First-principles data

K$_{3}$Pb$_{4}$Cl$_{12}$ [Im$\bar{3}$] by r²SCAN+rVV10 → E$_{form}$ -1.6 eV per atom
Y$_{2}$NiPt$_{3}$Ga$_{2}$ [P3m1] by DFT-r2SCAN → E$_{form}$ -1.0 eV per atom
CaIr$_{2}$GaP [P4/nmm] by DFT-r2SCAN → E$_{form}$ -0.9 eV per atom
HfIr5Al4 [P4/mmm] by DFT-r2SCAN → E$_{form}$ -1.1 eV per atom
Sr$_{4}$RhGa$_{3}$ [Pmm2] by DFT-r2SCAN → E$_{form}$ -0.5 eV per atom
Zr2Pd9Te [P4/mmm] by DFT-r2SCAN → E$_{form}$ -0.6 eV per atom
SrNiZr$_{2}$N$_{4}$ [Cmcm] by DFT-r2SCAN → E$_{form}$ -1.3 eV per atom
Ba$_{2}$In$_{2}$O$_{5}$ [Pmm2] by DFT-r2SCAN → E$_{form}$ -2.2 eV per atom
Y$_{2}$Ni$_{2}$Sn [P4/mbm] by DFT-r2SCAN → E$_{form}$ -0.6 eV per atom
YSc2AuN [P4/mmm] by DFT-r2SCAN → E$_{form}$ -1.2 eV per atom
Ag$_{3}$Se$_{2}$ [C2/m] by DFT-r2SCAN → E$_{form}$ -0.1 eV per atom
BiAsO4 [I41/amd] by DFT-r2SCAN → E$_{form}$ -1.4 eV per atom; vs experimental value: BiAsO4 (phase not stated): formation enthalpy = -795.21 kJ/mol, or -1.3736 eV/atom (298.15 K)
HfTi$_{2}$Pd [P4mm] by DFT-r2SCAN → E$_{form}$ -0.3 eV per atom
CsTlHg$_{2}$Se$_{4}$ [I222] by r²SCAN+rVV10 → E$_{form}$ -0.5 eV per atom
Ca$_{3}$GaSb$_{3}$ [Cmce] by r²SCAN+rVV10 → E$_{form}$ -1.0 eV per atom
Ba$_{7}$Au$_{2}$In$_{2}$ [Cmmm] by DFT-r2SCAN → E$_{form}$ -0.5 eV per atom
Rb$_{6}$AlP$_{3}$ [P2$_{1}$/m] by r²SCAN+rVV10 → E$_{form}$ -0.5 eV per atom
CuZrTe2 [P21/m] by r²SCAN+rVV10 → E$_{form}$ -0.7 eV per atom
C$_{13}$H$_{9}$NOS [P2$_{1}$] by r²SCAN+rVV10 → E$_{form}$ -0.1 eV per atom
Ta$_{2}$PtSe$_{6}$ [C2/m] by r²SCAN+rVV10 → E$_{form}$ -0.7 eV per atom
Ag2In5 [I4/mmm] by DFT-r2SCAN → E$_{form}$ 0.0 eV per atom
CeNaCsF6 [P-31c, no. 163] by DFT-r2SCAN → E$_{form}$ -3.6 eV per atom
Hg2ZnO2(SeO4) [P-1] by DFT-r2SCAN → E$_{form}$ -0.8 eV per atom
Tl$_{3}$Ce$_{2}$PuS$_{6}$ [C2/m] by r²SCAN+rVV10 → E$_{form}$ -1.6 eV per atom
Ca$_{4}$UN$_{4}$ [C2/m] by DFT-r2SCAN → E$_{form}$ -1.3 eV per atom
La3CBi [Pnma] by r²SCAN+rVV10 → E$_{form}$ -0.7 eV per atom
Rb$_{5}$SrNbAs$_{4}$ [Cc] by r²SCAN+rVV10 → E$_{form}$ -0.8 eV per atom
Sc$_{3}$Mn$_{3}$Ge$_{2}$Si [P$\bar{6}$2m] by DFT-r2SCAN → E$_{form}$ -0.7 eV per atom
Sc4SnGeC [Cmcm] by DFT-r2SCAN → E$_{form}$ -0.9 eV per atom
Sc$_{2}$AsO [R$\bar{3}$m] by DFT-r2SCAN → E$_{form}$ -2.1 eV per atom
CuMgSi4O10 [P4/ncc] by DFT-r2SCAN → E$_{form}$ -2.7 eV per atom
C$_{8}$H$_{4}$N$_{2}$ [P2$_{1}$/c] by r²SCAN+rVV10 → E$_{form}$ 0.2 eV per atom